With HSE06-D3(BJ)//r2SCAN+rVV10 with a CCSD(T) cluster correction, we obtain for the etch step (*O)2SiF2 + F(g) → (*O)SiF3 + *O• (F• breaking the Si-O back bond, from the Si side) on F-covered amorphous SiO2 (4.1 F atoms/nm²) (reactant-state bonds at one Si centre: r(Si–F) = 1.56/1.58 Å, r(Si–O) = 1.60/1.61 Å, cell area = 1.45 nm²) (remark: not checked against measurements; one patch of a glass that a learned potential made; one site of one small amorphous model; the surface is metastable, as it has a lower form) an E_ads before reaction (negative = bound) of 0.01 eV and an energy change from the separated reactants to the product of -0.61 eV.

With HSE06-D3(BJ)//r2SCAN+rVV10, we obtain for the reaction H(g) + SiH2Cl* → SiH2* + HCl(g) (abstraction by a radical) at a surface C atom on (000-1) surface of 4H-SiC with H adsorbed on the remaining sites (adsorbate on an adjacent C: H, cell area: 0.98 nm²) (remark: not checked against measurements) an adsorption energy E_ads of the reactant (negative = exothermic) of -0.04 eV, an E_rxn (non-interacting reactants to non-interacting products) of 0.28 eV, an energy of the adsorbed products relative to the separated reactants, prior to desorption of 0.09 eV and a volatile by-product desorption energy of 0.19 eV.

Calculations on the reaction Si(SiH3)4(g) → Si(SiH3)3* + SiH3* (dissociative adsorption) at two neighbouring rebonded atoms at a step's foot (bare Si and bare Si) on Si(001)-(2×1) with SB steps having rebonded edges and H passivation away from the reaction site (surface cell area 4.73 nm²) with rev-vdW-DF2//r2SCAN+rVV10 (remark: not checked against measurements) yield an E_ads before reaction (negative = bound) of -0.74 eV and an energy change on going from the separated reactants to the product of -2.88 eV.

With rev-vdW-DF2//r2SCAN+rVV10, we obtain for the etch step (*N)2(*NH)SiF + H(g) → (*N)2SiF• + *NH2 (H• breaking the Si-N back bond (to *NH), from the N side) on β-Si3N4(0001) with 6.0 NH2 and 6.0 NH per nm² (1.50 nm² cell) (remark: not checked against measurements) an E_ads before reaction (negative = bound) of -0.16 eV.

Calculations on the reaction H2(g) → H* + H* (dissociative adsorption; H goes to the In adatom and H to the In rest atom) at an adatom and the nearest rest atom (bare In and bare In) on clean InN(0001)-2×2 with In adatoms (1.30 nm² cell) with r2SCAN+rVV10 (remark: not checked against measurements) yield an E_ads before reaction (negative = bound) of -0.13 eV.

Calculations on the reaction SiH4(g) + Cl* → H* + SiH3Cl(g) (exchange with a surface group; the two bonds swap partners) at a surface Si atom on strained Si0.5Ge0.5(001)-(2×1):Cl, lattice-matched in plane to Si (strain −2.0%) (surface cell area 2.36 nm²) with ωB97M-V//r2SCAN+rVV10 with a CCSD(T) cluster correction (remark: not checked against measurements; one random arrangement of the alloy) yield an E_ads before reaction (negative = bound) of -0.15 eV, a reaction energy with both reactants and products at infinite separation of -0.04 eV, a ΔE_rxn from the separated reactants to the adsorbed products, prior to desorption of -0.19 eV and an energy of desorption of the gaseous product of 0.15 eV.

Calculations on the reaction SiH2(g) + Cl* → SiH2Cl* (insertion in a surface bond) at a surface Ge atom on chlorine-terminated Ge(110) surface (surface cell area 1.36 nm²) with HSE06-D3(BJ)//r2SCAN+rVV10 (remark: not checked against measurements; a structure isn't fully relaxed; includes the strain of a crowded layer) yield an E_ads before reaction (negative = bound) of -0.51 eV and an energy change on going from the separated reactants to the product of -3.39 eV.

Calculations on the reaction N-H* + MoO2Cl2 → N-MoO2Cl* + HCl (first ligand exchange) on aminated monoclinic HfO2(001), with 3.8 bridging NH2 and 3.8 bridging OH per nm² (1.06 nm² cell) with rev-vdW-DF2//r2SCAN+rVV10 (remark: not checked against measurements) yield an E_ads before reaction (negative = bound) of -1.52 eV, a reaction energy with both reactants and products at infinite separation of 0.30 eV, a best-site reaction energy including product desorption, from separated reactants to separated products (best of the sites found) of -0.32 eV, a ΔE_rxn from the separated reactants to the adsorbed products, prior to desorption of -0.22 eV and an energy of desorption of the gaseous product of 0.52 eV.

With HSE06-D3(BJ)//r2SCAN+rVV10, we obtain for the reaction O-H* + InMe3 → O-InMe2* + CH4 (first ligand exchange) on hydroxylated anatase TiO2(001) with 4.7×10¹⁴ cm⁻² terminal OH groups (surface cell area 1.28 nm²) (remark: not checked against measurements) an E_ads before reaction (negative = bound) of -1.06 eV and a best-site reaction energy including product desorption, from separated reactants to separated products (best of the sites found) of -2.34 eV.

Calculations on the reaction SiH4(g) → SiH3* + H* (dissociative adsorption) at the two atoms of one dimer (bare Si and bare Si) on clean Si(001)-(2×1) surface with a nearby As atom in the nearest equivalent top site without a bond to the reaction site (surface cell area 2.36 nm²) with HSE06-D3(BJ)//r2SCAN+rVV10 (remark: not checked against measurements) yield an E_ads before reaction (negative = bound) of -0.57 eV and an energy change on going from the separated reactants to the product of -2.39 eV.

Calculations on the reaction In(CH3)3(g) → In(CH3)2* + CH3* (dissociative adsorption; In(CH3)2 goes to the N rest atom and CH3 to the Ga adatom) at an adatom and the nearest rest atom (bare Ga and bare N) on clean GaN(000-1)-(2×2) with Ga adatoms (surface cell area 1.05 nm²) with r2SCAN+rVV10 (remark: not checked against measurements) yield an E_ads before reaction (negative = bound) of -2.52 eV and an energy change on going from the separated reactants to the product of -3.67 eV.

Calculations on the reaction MoO2Cl2 → MoO2Cl* + Cl* (dissociative adsorption) on unpassivated Ni(111) surface (surface cell area 0.83 nm²) with RPBE//r2SCAN+rVV10 (remark: not checked against measurements; a more strongly bound state lies off this path) yield an E_ads before reaction (negative = bound) of 0.06 eV.